Simulation summary

tin rhenium selenide SnReSe4 (P3m1, No. 156), pressure: 0.5 GPa by DFT-LDA => net magnetic moment μ 0.13 Bohr magnetons per atom
K-Eu-Au-Al compound KEuAu2Al2 (Cm, No. 8) by DFT (PBE) => net magnetic moment μ 1.16 Bohr magnetons per atom
Co8GeSi3 (Pm, No. 6) by r2SCAN meta-GGA => net magnetic moment μ 0.51 Bohr magnetons per atom
bismuth manganese gallium oxide Bi2Mn2Ga2O9 (Pbam, No. 55) by PBE+U => net magnetic moment μ 0.00 Bohr magnetons per atom
cobalt palladium boride CoPdB (Fdd2, No. 43) by DFT (PBE) => net magnetic moment μ 0.00 Bohr magnetons per atom
cadmium manganese telluride CdMn2Te3 (P3m1, No. 156) by r2SCAN meta-GGA => net magnetic moment μ 0.00 Bohr magnetons per atom
MnBSbO5 (P3_121, No. 152) by r2SCAN meta-GGA => net magnetic moment μ 0.21 Bohr magnetons per atom
titanium lutetium scandium oxide TiLuSc2O6 (R32, No. 155) by DFT (PBE) => net magnetic moment μ 0.10 Bohr magnetons per atom
TaNbCo4 (P-6m2), +2% biaxial strain in the (0001) plane by DFT (PBEsol) => net magnetic moment μ 0.31 Bohr magnetons per atom
TiCrCo4 (F-43m), -1.5% biaxial strain in the (001) plane by DFT (PBE) => net magnetic moment μ 1.07 Bohr magnetons per atom
Mn2FeNi9 (Cmmm), +2% biaxial strain in the (001) plane by DFT (PBE) => net magnetic moment μ 1.26 Bohr magnetons per atom
Mo3ReS4Se4 (P3m1, No. 156) by vdW-DF2 => net magnetic moment μ 0.03 Bohr magnetons per atom
Ti4CrN5 (R-3m), at 12 GPa by DFT (PBE) => net magnetic moment μ 0.20 Bohr magnetons per atom
praseodymium nickel antimonide PrNi2Sb2 (I4/mmm, No. 139) by DFT (PBE) (remark: not the ground state; doubtful) => net magnetic moment μ 0.47 Bohr magnetons per atom
Fe-Co-Ni compound Fe3Co2Ni (P4/mmm, No. 123), -1.5% (001) biaxial strain by DFT (PBE) => net magnetic moment μ 2.09 Bohr magnetons per atom
erbium niobate (ErNbO4) (I-4m2, No. 119), +2% (001) biaxial strain by HSE06 hybrid DFT => net magnetic moment μ 0.50 Bohr magnetons per atom
fcc cobalt by r2SCAN meta-GGA => net magnetic moment μ 1.80 Bohr magnetons per atom; vs experiment: saturation moment per atom 1.7 μB (close-packed cubic)
LaCo5 (Cccm), -1.2% uniaxial strain along [010] by DFT-LDA (remark: doubtful) => net magnetic moment μ 0.95 Bohr magnetons per atom; vs experiment: unstrained LaCo5 (CaCu5 type, P6/mmm): saturation moment per atom 1.18 μB
Ce-Ir-Ga compound CeIr2Ga2 (I4/mmm, No. 139) by revPBE => net magnetic moment μ 0.15 Bohr magnetons per atom
strontium copper cobalt oxide Sr2Cu2CoO5 (C2, No. 5) by r2SCAN meta-GGA => net magnetic moment μ 0.39 Bohr magnetons per atom
rubidium sodium nickel fluoride RbNa2Ni2F7 (I4/mmm, No. 139) by PBE+U => net magnetic moment μ 0.00 Bohr magnetons per atom
chromium iron chloride CrFeCl4 (Cm, No. 8), +2.4% (001) biaxial strain by rev-vdW-DF2 => net magnetic moment μ 1.31 Bohr magnetons per atom
Mn2AsCl (P4mm) by TPSS => net magnetic moment μ 0.00 Bohr magnetons per atom
Ni-Cu compound NiCu (Pm-3m, No. 221) by DFT-LDA => net magnetic moment μ 0.10 Bohr magnetons per atom